Q: What does PBEsol, with the gap widened to HSE06's give for hexagonal SrZnOTe (P6_3mc, No. 186) (carriers: holes)?
A: The electronic part of the relative permittivity after widening the bandgap to that of HSE06 is 5.5 and the static dielectric constant with the band gap corrected to the HSE06 value is 12.0.

Q: What does PBEsol, with the gap widened to HSE06's give for silicon (Si)?
A: The electronic part of the relative permittivity after widening the bandgap to that of HSE06 is 11.6 and the static dielectric constant with the band gap corrected to the HSE06 value is 11.6.

Q: What does PBEsol, with the gap widened to HSE06's give for orthorhombic GaSbSe (Pnma, No. 62) (carriers: holes)?
A: The electronic part of the relative permittivity after widening the bandgap to that of HSE06 is 11.5 and the static dielectric constant with the band gap corrected to the HSE06 value is 14.6.

Q: What does PBEsol, with the gap widened to HSE06's give for SrTi2O5 (Cmcm)?
A: The electronic part of the relative permittivity after widening the bandgap to that of HSE06 is 4.8 and the static dielectric constant with the band gap corrected to the HSE06 value is 72.1.

Task: estimate the PBEsol, with the gap widened to HSE06's result for 2H-tin disulfide (carriers: holes).
Answer: electronic part of the relative permittivity after widening the bandgap to that of HSE06 7.2 and static dielectric constant with the band gap corrected to the HSE06 value 14.8

Task: estimate the PBEsol, with the gap widened to HSE06's result for TlErSe2 (R-3m) (remark: 4f levels left out).
Answer: electronic part of the relative permittivity after widening the bandgap to that of HSE06 7.6 and static dielectric constant with the band gap corrected to the HSE06 value 25.4

Task: estimate the PBEsol, with the gap widened to HSE06's result for tetragonal BiMgSbO6 (P4_2nm, No. 102) (carriers: electrons).
Answer: electronic part of the relative permittivity after widening the bandgap to that of HSE06 4.5 and static dielectric constant with the band gap corrected to the HSE06 value 12.1

Task: estimate the PBEsol, with the gap widened to HSE06's result for cubic Y4C3 (I-43d, No. 220) (carriers: electrons).
Answer: electronic part of the relative permittivity after widening the bandgap to that of HSE06 14.3 and static dielectric constant with the band gap corrected to the HSE06 value 159.0